DFT results

Within GGA-PBEsol, BaMoSe$_3$ (barium molybdenum selenide) [Pm-3m] is found to have a bulk modulus B of 80 GPa. Within SevenNet-l3i5 (machine-learned potential), Pt$_7$NiGe$_4$ (platinum nickel germanide) [C2/m] is found to have a bulk modulus B of 184 GPa. Within GGA-PBEsol, intermetallic Au$_2$ZnGa$_3$ [Pn-3m] is found to have a bulk modulus B of 95 GPa. Within HISS, Sc$_4$GeSe$_3$ [Cmmm] is found to have a bulk modulus B of 87 GPa. Within rev-vdW-DF2, aluminium trichloride [R-3] (same cell size and shape as CoCl$_3$) is found to have a bulk modulus B of 42 GPa. Within r²SCAN, MgCd$_5$Se$_2$Te$_4$ [P3m1] is found to have a bulk modulus B of 43 GPa. intermetallic Nb$_8$Al [I4/mmm] (same cell size and shape as Nb$_8$In) was studied in PET-OMAD-S (machine-learned potential), where its bulk modulus B equals 130 GPa. Ba$_2$Cu$_2$HfS$_5$ (barium copper hafnium sulfide) [C2/m] was studied in PET-MAD-S 1.6 (machine-learned potential), where its bulk modulus B equals 58 GPa. ordered Mg$_{0.25}$Hg$_{0.75}$Se$_{0.75}$Te$_{0.25}$ [P3m1] was studied in r²SCAN, where its bulk modulus B equals 46 GPa. CrIrPd6 [P4/mmm] was studied in GGA-PBEsol (remark: doubtful), where its bulk modulus B equals 213 GPa. intermetallic Li$_7$Ag$_2$ [P-31m] was studied in HSE, where its bulk modulus B equals 23 GPa. Within PET-OMAD-S (machine-learned potential), ordered In$_{0.625}$Al$_{0.375}$P$_{0.125}$Sb$_{0.875}$ [Pmm2] is found to have a bulk modulus B of 47 GPa.